When the surface reaction RhH* → Rh* + H* on the Al/Rh-terminated RhAl(110) surface is calculated with rev-vdW-DF2, the stretched Rh-H bond length in the TS geometry (bond breaking) is 2.60 Å, the magnitude of the imaginary vibrational wavenumber at the saddle point, slab kept rigid is 214 cm^-1, the q_Bader(ads) at the TS is -1.10 e and the zero-point vibrational energy correction to the forward reaction barrier is -0.03 eV.
When RhH(PF3)2(ads) → Rh(PF3)2(ads) + H(ads) on the Rh(111) surface is calculated with rev-vdW-DF2, the stretched Rh-H bond length in the TS geometry (bond breaking) is 2.36 Å, the magnitude of the imaginary vibrational wavenumber at the saddle point, slab kept rigid is 322 cm^-1, the q_Bader(ads) at the TS is -0.15 e and the zero-point vibrational energy correction to the forward reaction barrier is -0.04 eV.